First-principles data

| formula | space group | system | functional | remark | result |
|---|---|---|---|---|---|
| V_O with added N near the a-HfO<sub>2</sub>/a-InGa<sub>3</sub>Zn<sub>2</sub>O<sub>8</sub> interface | - | 6.3 Å into the amorphous InGa3Zn2O8 from interface 1 | HSE | one site in one model; shallow levels aren't counted | stable charge state q at E<sub>F</sub> = E<sub>V</sub> (amorphous InGa<sub>3</sub>Zn<sub>2</sub>O<sub>8</sub>) 1 e; q at E<sub>F</sub> = E<sub>CBM</sub> of amorphous InGa<sub>3</sub>Zn<sub>2</sub>O<sub>8</sub> -1 e |
| cubic W | Im-3m, no. 229 | coherent (112) twin boundary, under 3% tensile strain along the plane's normal, counting the work against that constant stress | r²SCAN | rough | excess volume per unit fault area, ΔV/A 0.11 Å |
| a single Fe adatom on Ni(111) | - | - | RPBE | - | d<sub>min</sub>(adatom–Ni) at the lowest-energy adsorption site 2.29 Å; z<sub>ad</sub> − z<sub>top</sub>(clean) at the lowest-energy site 1.75 Å; Bader charge at the lowest-energy site 0.36 e; absolute Hirshfeld spin moment of the adatom at its most stable site 3.40 μ_B; energy of the hcp hollow relative to the fcc hollow -0.031 eV |
| dissociation of adsorbed SiF2I2 into adsorbed SiFI2 and adsorbed F on the Si-terminated (021) surface of C49-TiSi2 (indexed with a < c < b) | - | - | optB88-vdW//rev-vdW-DF2 | the same calculation in rev-vdW-DF2 missed its lab check; the path may rise further; only an estimate, as no saddle converged | activation barrier relative to the adsorbed reactant 0.60 eV; transition-state energy relative to the gas-phase reactant 0.05 eV |
| amorphous HfO<sub>2</sub> with 6.7 OH per 100 Å² of surface | - | reaction [C4H10N]* + HfCl4 → Cl* + [C4H10N]HfCl3 at a full inhibitor layer of butylamine (bound by BuNH2 + OH* → C4H10N* + H2O; 4.2 per nm²), less one molecule per cell,, 1.19 nm² cell | HSE06-D3(BJ)//r²SCAN+rVV10 | not checked against measurements; from a constrained structure, not a true saddle; one patch of a glass that a learned potential made; the constraint may raise the top; the products lie above the transition state | E<sub>TS</sub> − E(separated reactants) -1.07 eV |
| N<sub>2</sub> on the fluorinated β-Ga<sub>2</sub>O<sub>3</sub>(010) surface carrying 2.9 terminal and 8.7 bridging F atoms per nm² | - | coverage 0.73 per nm², intact | ωB97M-V//r²SCAN+rVV10 | not checked against measurements; the surface is metastable, as it has a lower form | adsorbate binding energy E<sub>b</sub> (more negative = stronger binding) -0.37 eV |
| otherwise H-covered Ge(001)-2×1, with its top layer of Si | - | band of the Si-H stretch of SiH2 bonded to two Ge (the higher in wavenumber of 2 such; one mode per cell) at the reacting site before the step Cl* + H* → HCl(g) (with both atoms from the first of two neighbouring top atoms that aren't dimerised (SiH-Cl and SiH-H); each site atom also has an outer H), 2.6 nm² cell | GGA-PBEsol | not checked against measurements; rough, from few k-points | I<sub>IR</sub> per cell (in-plane, x + y) 17 km/mol |
| single gas-phase pair of neutral Na and Kr atoms | - | lowest electronic state found, relative to the separate atoms | scalar-relativistic r²SCAN | not checked against measurements | pair interaction energy at an interatomic distance of 3 Å 0.122 eV; pair interaction energy at an interatomic distance of 3.25 Å 0.069 eV; pair interaction energy at an interatomic distance of 3.5 Å 0.038 eV |
| amorphous In-Ga-Zn oxide (In:Ga:Zn = 10:1:1) | - | 60 In atoms, defect-free, quenched sample 1 | r²SCAN with semicore states | such values missed their lab check, which had only other elements; a learned potential made the glass | overall mean magnitude of the ¹¹⁵In NMR quadrupolar coupling C_Q 208 MHz; average absolute nuclear quadrupole coupling constant (C_Q) of ¹¹⁵In for the 30 sites with 5-fold oxygen coordination 221 MHz; average absolute nuclear quadrupole coupling constant (C_Q) of ¹¹⁵In for the 29 sites with 6-fold oxygen coordination 188 MHz |
| amorphous Si<sub>3</sub>N<sub>4</sub> with 4.3 NH<sub>2</sub> and 4.3 NH per 100 Å² of surface | - | reaction Mo(CO)6 → MoC6O6(NH2)* (in which the surface's Si-N bond parts, with what it took from the surface in brackets) at a full inhibitor layer of benzotriazole (bound by benzotriazole + NH2* → C6H4N3* + NH3; 3.4 per nm²), less one molecule per cell,, 1.16 nm² cell, gas at 10 Pa | transition-state theory on rev-vdW-DF2//r²SCAN+rVV10 | not checked against measurements; from a constrained structure, not a true saddle; its edge-sharing tetrahedra may be unusually reactive; one patch of a glass that a learned potential made; the final products' energy is unknown; the slab has a lower form; with estimated vibrations | common logarithm of the net per-site reaction rate in s⁻¹ at 150 °C, competition from other reactions ignored -37.9; common logarithm of the net per-site reaction rate in s⁻¹ at 250 °C, competition from other reactions ignored -30.8; common logarithm of the net per-site reaction rate in s⁻¹ at 350 °C, competition from other reactions ignored -25.9 |
| amorphous In-Zn oxide (In:Zn = 5:1) | - | O atom (bonded to 4 In; 3.49 Å from the defect) at interstitial H (charge -1; as a hydroxyl; nearest metals In at 2.6 Å, In at 2.7 Å, In at 2.8 Å, In at 2.9 Å and In at 2.9 Å) | r²SCAN | not checked against measurements; a learned potential made the glass; it may ionize in a larger cell; metals trap two of the electrons, and in HSE06 such forms are almost never as stable as charge +1; includes a lasting rearrangement of the glass; without the cell's charged background, about 0.2 eV higher per unit of positive charge; with the core hole its sign may differ | O 1s binding energy shift in the initial-state approximation, relative to the O mean in the pristine film 0.28 eV; initial-state O 1s core-level binding energy shift relative to the same atom in the defect-free structure 0.06 eV |
| bare Pt(111) surface | - | reaction Hf(NMe2)4 → Hf(NMe2)3* + NMe2* (Hf(NMe2)4 = tetrakis(dimethylamido)hafnium), 1.07 nm² cell, gas at 10 Pa | transition-state theory on optB88-vdW//r²SCAN+rVV10 | r2SCAN+rVV10 missed its lab check on sticking probabilities; a higher saddle may lie on the way; crowded by its periodic images; its electronic state is in doubt; with estimated vibrations | base-10 logarithm of the unimolecular rate constant from the adsorbed state in s⁻¹ at 250 °C 3.0 |
| gaseous Zr(MeCp)2 | - | name: bis(methylcyclopentadienyl)zirconium | binary-encounter-Bethe (BEB) theory on Hartree-Fock orbitals with an ωB97M-V threshold | not checked against measurements; Hartree-Fock's electronic state may differ from DFT's | peak value of the total electron ionisation cross-section Q<sub>ion</sub> 32.9 Å²; electron impact energy at maximum σ<sub>ion</sub> 70 eV |
| orthorhombic Al<sub>3</sub>Pt<sub>5</sub> | Pbam, no. 55 | - | rev-vdW-DF2 | - | shortest Al-Al interatomic distance 3.051 Å; closest Al-Pt contact 2.534 Å; shortest Pt-Pt interatomic distance 2.757 Å |
| interstitial hydrogen in amorphous gallium zinc oxide (Ga:Zn = 2:1) | - | mean over 6 sites with 1 Ga around the site | HSE | a learned potential made the glass; not checked against measurements | easiest single-hop barrier for conversion of metal-bound hydrogen to hydroxyl, charge state -1 1.93 eV |
| amorphous In-Ga oxide (In:Ga = 3:1) | - | O atom (bonded to 3 In and 1 Ga at 1.85 to 2.35 Å), defect-free, quenched sample 1 | r²SCAN with semicore states | such values missed their lab check; a learned potential made the glass | C_Q(¹⁷O) -3.24 MHz |
| gas-phase dissociative electron attachment e⁻ + i-C3F7 → CF3CCF3 + F⁻ | - | parent molecule: heptafluoroisopropyl radical | B2GP-PLYP-D3(BJ)//ωB97X-D3(BJ) | not checked against measurements | 0 K thermochemical threshold energy 1.72 eV |
| CH<sub>3</sub>CH(CH<sub>3</sub>)CH(CH<sub>3</sub>)CH<sub>3</sub>/Ru(10-15) adsorption system | - | - | optB88-vdW//rev-vdW-DF2 | the same calculation in rev-vdW-DF2 missed its lab check on binding energies | harmonic Gibbs free energy of adsorption at 10 Pa and 200 °C 0.25 eV; harmonic Gibbs free energy of adsorption at 10 Pa and 300 °C 0.50 eV; harmonic Gibbs free energy of adsorption at 10 Pa and 400 °C 0.75 eV |
| 4H-SiC | P63mc | Ca on C's site, 4H polytype, hexagonal (h) C site, charge -1, 1 unpaired electron, Ca relaxed off the site, no free-carrier scattering, 1e20 defects/cm³, averaged over directions | r²SCAN + T-matrix and Boltzmann transport | this method missed its lab check on dopants that give free carriers; the defect's scattering is probably a little low; leaves out scattering by the defect's spin or reorientation; rough, as an atom is too loosely held to be harmonic; its structure depends on the supercell's size | lattice thermal conductivity κ<sub>L</sub> at 200 K 226 W m-1 K-1; lattice thermal conductivity κ<sub>L</sub> at 400 K 111 W m-1 K-1; lattice thermal conductivity κ<sub>L</sub> at 600 K 79.2 W m-1 K-1 |
| interstitial Y in a-SiN:H with 20 at.% H | - | charge +1, mean over cells | r²SCAN | not checked against measurements; the glass is a bond-switching model; a lower path may be missing | migration energy barrier to a distance of 10 Å, referenced to the lowest site 4.00 eV |
| interstitial C at the asymmetric 35.4° grain boundary (1 -4 1)/(-11 -4 5) (Σ27) in fcc Cu | - | site ranked 10 of 65 from the most stable by a learned potential, 1.23 solute atoms per nm² | RPBE | not checked against measurements | segregation energy relative to the most stable bulk Cu site (negative = bound) -0.58 eV |
| anatase TiO<sub>2</sub>:Ce (3 Ce_Ti per 8 f.u.) | - | one quasi-random cell, stress-free, space group P1, the ideal anatase cell's axes a ≤ b | r²SCAN+rVV10 | not checked against measurements; the anatase cell is probably only metastable; the anatase cell is partly reconstructed; functionals give different forms of the anatase cell; the relaxation didn't fully converge | cell parameter a 3.534 Å; b-axis lattice constant 3.804 Å; unit cell parameter c 11.032 Å; volume per formula unit 36.38 Å3; largest cell-angle deviation Δθ<sub>max</sub> from 90° 9.1 deg |
| reactant complex of the gas-phase ligand exchange Ni(CH2CHCH2)Cp + Al(CH3)3 → Ni(CH2CHCH2)(CH3) + Al(CH3)2Cp | - | singlet | r²SCAN-D4//ωB97X-D3(BJ) | not checked against measurements | H(298 K) − ΣH(free reactants, 298 K) -26.7 kJ mol⁻¹ |
| LuNi4B | P6/mmm | r2SCAN structure | r²SCAN + spin-orbit coupling | - | Sharvin conductance per unit area through the (0001) plane 0.656 ×10¹⁵ S/m²; Sharvin conductance per unit area through the (10-10) plane 0.358 ×10¹⁵ S/m²; Sharvin conductance per unit area through the (11-20) plane 0.361 ×10¹⁵ S/m²; Sharvin conductance per unit area through the (10-11) plane 0.503 ×10¹⁵ S/m² |